Simulation summary

[HSE06] Sb4Te3 in R-3m, Ni substituting for Sb (3-fold site), 1 in 16 (remark: doubtful: it includes the strain energy of another functional's geometry): substitution energy E_sub = 1.45 eV
[HSE06] PdNi2Sn in P4/mmm, #123, Ag incorporated on the Pd sublattice, 1 of 8 replaced (remark: doubtful: it includes the strain energy of another functional's geometry): substitution energy E_sub = 1.07 eV
[PBEsol] VRh3 in Pm-3m, Cu substituting for V, 1 in 8: substitution energy E_sub = 1.78 eV
[HSE06] ordered Sn0.8Ge0.2Se in I4, #79, Sb incorporated on the Ge sublattice, 1 of 4 replaced (remark: doubtful: the cell isn't fully relaxed): substitution energy E_sub = 0.72 eV